Q: What does MACE-MPA-0 (machine-learned potential) give for Ga3Al3N5P in #8?
A: The incompressibility is 135 GPa.

Q: What does rev-vdW-DF2 give for PtMo3Te8 in Pmm2?
A: The calculated Eg is 0.0 eV.